Simulation summary

With DD-RSH-CAM, we obtain for SbNS2Cl6 (space group Immm) a calculated Eg of 4.21 eV.
With GGA-PBEsol, we obtain for LiGe₂ (space group R3̄m, no. 166) ([0001] axis strained uniaxially by +1%) a calculated Eg of 0.00 eV.
Calculations on RbNaIrF6 (space group P312) with HSE yield a calculated Eg of 2.15 eV.
With HSE, we obtain for RaCrS₂ (space group P4/nmm, no. 129) ((001) in-plane biaxial strain of +1.5%) (remark: doubtful) a calculated Eg of 0.83 eV.
Calculations on Ba₃Mg₃In₂Ga (space group P6̄2m, no. 189) ((112̄0) in-plane biaxial strain of +1%) with HSE yield a calculated Eg of 0.00 eV.
With HSE, we obtain for Ca2Co3NiSi4 (space group C222) (on the lattice of Yb2Co3NiSi4) a calculated Eg of 0.00 eV.
With v2-sregTM, we obtain for MnNbO3 (space group R-3c) a calculated Eg of 0.00 eV.
With r²SCAN, we obtain for Ca₂SrAl₂As₄ (space group C2/m, no. 12) (+6.75% shear, axes [001] and [010]) a calculated Eg of 0.34 eV.
Calculations on MgIn₂ZnSn₂ (space group Ibam, no. 72) with r²SCAN yield a calculated Eg of 0.00 eV.
Calculations on RaMgAsH (space group P3m1, no. 156) with WC yield a calculated Eg of 1.78 eV.
With HSE, we obtain for CdS (space group P4₂/mnm, no. 136) a calculated Eg of 2.29 eV. Experiment gives CdS (hexagonal (greenockite)) a band gap of 2.42 eV (direct).
Calculations on La₃GeS₂ (space group C2/c, no. 15) with HSE yield a calculated Eg of 0.00 eV.
With r2SCANh, we obtain for C₁₀H₁₀Cl₂CdN₆O₂ (space group P1̄, no. 2) ((001) in-plane biaxial strain of -1.2%) a calculated Eg of 3.66 eV.
Calculations on TiFe₄Ir (space group F4̄3m, no. 216) ([001] axis strained uniaxially by -1.2%) with rVV10 yield a calculated Eg of 0.00 eV.
Calculations on Ag₂CuSn (space group Fm3̄m, no. 225) with r²SCAN yield a calculated Eg of 0.00 eV.
With r²SCAN, we obtain for 36H-SiC (space group P3m1) (-0.75% biaxial strain in the (0001) plane) a calculated Eg of 2.17 eV. As measured, unstrained SiC (6H, P63mc) has a band gap of 3.02 eV (0 K, indirect).
Calculations on BBr₃ (space group P6₃/m, no. 176) (P = 8 GPa) with PBEsol+D3 yield a calculated Eg of 2.65 eV.
With BLYP+D3(BJ), we obtain for Al3Ga3S6TeSe2 (space group Cm) (+3% biaxial strain in the (001) plane, other dimensions held) a calculated Eg of 0.60 eV.
Calculations on Cu₂CdSiSe₂Te₂ (space group Fmm2, no. 42) with HSE yield a calculated Eg of 1.21 eV.
Calculations on Nb₂AuAl₃ (space group R3̄m, no. 166) (at the lattice parameters of Nb₂NiAl₃) with HSE yield a calculated Eg of 0.00 eV.
Calculations on TiCr₂S₆ (space group C2/m, no. 12) ([010] axis strained uniaxially by +0.75%) with PBEsol+DMFT yield a calculated Eg of 0.00 eV.
With DD-r2SCANH+SOC, we obtain for Pb₂CdS₂Se (space group Imm2, no. 44) (+0.75% shear, axes [001] and [100]) a calculated Eg of 0.88 eV.
Calculations on CaGeAs2 (space group I-42d) (at 0.5 GPa) with HSE yield a calculated Eg of 1.06 eV.
With optPBE-vdW, we obtain for Au7AgCoSn3 (space group Imm2) a calculated Eg of 0.00 eV.